DFT results

compound	space group	theory	remark	result
Ge (100)–NiSi interface	-	r2SCAN with HSE06 band edges	-	electron barrier 0.577 eV; hole barrier 0.0754 eV
ZnP2 (001) (P4_32_12) covered by TaO2 (110) (P4_2/mnm)	-	r2SCAN+rVV10	-	shortest distance across 1.66 Å; interface dipole -0.800 eV
vertical GaTe/PtTe2 heterostructure of monolayers	-	r2SCAN+rVV10 with HSE06 band edges	this method failed a lab check: barrier for holes	hole barrier from the lower sheet into the upper 1.15 eV
Ca4P2O (101) (I4/mmm) covered by Rb2PtC2 (11-20) (P-3m1)	-	r2SCAN+rVV10	-	work of separation 0.642 J/m²; shortest distance across 2.55 Å; interface dipole -0.434 eV
KMgF3 (100) (Pm-3m) covered by KZnF3 (100) (Pm-3m)	-	r2SCAN+rVV10	-	work of separation 1.38 J/m²; shortest distance across 1.98 Å; interface dipole -1.05 eV
BaTe2 (112) (I4/mcm) covered by Au (110) (Fm-3m)	-	r2SCAN+rVV10	this method failed a lab check: work of separation	work of separation 1.24 J/m²
AgI (111)B (F-43m)/MoTe2 (0001) (P6_3/mmc) interface	-	r2SCAN+rVV10 with HSE06 band edges	-	valence offset (film less substrate) -0.309 eV; conduction offset (film less substrate) 0.759 eV
AlInN2 (110) (Pmc2_1) [wurtzite (10-10)]/Bi2O2Se (112) (I4/mmm) interface	-	r2SCAN+rVV10 with HSE06 band edges	-	valence offset (film less substrate) -0.496 eV; conduction offset (film less substrate) 1.07 eV
TiO2 (112) (I4_1/amd)/SrMg2As2 (0001) (P-3m1) interface	-	r2SCAN+rVV10 with HSE06 band edges	-	valence offset (film less substrate) -3.43 eV; conduction offset (film less substrate) -1.69 eV
LiF (100) (Fm-3m)/MoSe2 (0001) (P6_3/mmc) interface	-	r2SCAN+rVV10 with HSE06 band edges	-	valence offset (film less substrate) -4.29 eV; conduction offset (film less substrate) 6.16 eV
Sb2Te3 on GaS	-	HSE06 with r2SCAN's spin-orbit shift	-	calculated lower sheet's gap 3.30 eV; calculated upper sheet's gap 0.718 eV
Sc3InO	Pm-3m	DFT-r2SCAN	-	density 5.06 g/cm³; energy above competing phases -25 meV/atom; cohesive energy 5.08 eV/atom; states at Fermi level 0.65 per eV per atom
monolayer MoTe2 on Pt(110)	-	r2SCAN+rVV10	-	unrelaxed work of separation 1.75 J/m²; spacing 2.33 Å; work function of the contact 5.41 eV; change of vacuum level on adding the sheet -0.966 eV
IrO2 (100) (P4_2/mnm) covered by Sn (100) (I4_1/amd)	-	r2SCAN+rVV10	-	work of separation 2.22 J/m²; shortest distance across 2.07 Å; contact potential -2.04 eV
WSi on amorphous ZrO2	-	DFT-r2SCAN	a learned potential made the glass	work function of the parted electrode 4.66 eV; unrelaxed work of separation 1.66 J/m²
film of WN (10-10) (P-6m2) on NbO2 (100) (I4_1/a)	-	r2SCAN+rVV10 with HSE06 band edges	this method failed a lab check: a barrier's change between two metals on one substrate	electron barrier 0.410 eV; hole barrier 1.11 eV